Calculated properties

Within AM05, HfIrAuIn in F-43m is found to have an energy of formation of -0.44 eV/atom. Li2ZrF6 in P-31m was studied in hybrid DFT (HSE06), where its energy of formation equals -3.58 eV/atom.